Simulation summary

At the Boltzmann equation in the hybrid HSE06, with Mg's mass set to 87.6 level, Mg6TiO8 (Fm-3m) (temperature: 600, mass of: Mg, mass: 87.6) shows a wave-like tunneling fraction of κ$_L$ at 600 K from the HSE06 Boltzmann transport equation with one element's atomic mass altered of 16.72 %, a proportion of heat-carrying phonon scattering due to 4-phonon interactions at 600 K (Peierls-Boltzmann equation, HSE06 hybrid functional, one element assigned a different mass) of 12.0 %, a phonon mean free path at 50% cumulative lattice thermal conductivity at 600 K (BTE, HSE06, one element's mass changed) of 22.6 nm, an a-axis phonon thermal conductivity κ$_{ph}$ at T = 600 K from HSE06 Boltzmann transport with one element's mass artificially changed of 3.97 W/(m K), a κ$_L$ along b at 600 K (BTE, HSE06, one element's mass modified) of 3.97 W/(m K) and a HSE06 phonon thermal conductivity in the c direction at 600 K from the Boltzmann transport equation with the mass of one atomic species changed of 3.97 W/(m K).